{"compound": "C₁₂H₁₁Cl₂MnN₅O", "space_group": "Cc", "method": "r2SCAN+rVV10", "nearest neighbours (Mn–Cl) [Å]": 2.31}
{"compound": "Cs2SrPbSb2", "space_group": "Ibam", "method": "r2SCAN+rVV10", "nearest neighbours (Pb–Sb) [Å]": 3.26, "nearest neighbours (Sr–Sb) [Å]": 3.30, "nearest neighbours (Cs–Sb) [Å]": 3.89}